formula  system  method  remark  lattice thermal conductivity at 200 K [W/(m K)]  lattice thermal conductivity at 400 K [W/(m K)]  lattice thermal conductivity at 600 K [W/(m K)]
4H-SiC  Fe interstitial, 4H polytype, neutral charge state, 2 unpaired electrons, defect concentration 1 × 10²⁰ cm⁻³, directionally averaged  PBEsol (partly with r2SCAN force constants) + T-matrix and Boltzmann transport  the same calculation in r2SCAN missed its lab check; leaves out scattering by the defect's spin or reorientation; from a small supercell, whose images affect the defect strongly; rough, as its distortion may be an artifact of one k-point  245  113  79.8